Calculated properties

formula, space group, system, theory, density of states within about 0.4 eV of the Fermi level [states/eV per atom]
CGeSi8, "R3m, no. 160", "point defect Ga(Si) (site 1 of 8), 1/32 substitution", TM, 0.102